SnZrPb2Se6 [Cm] / DFT-PBEsol / theoretical smallest direct gap 0.804 eV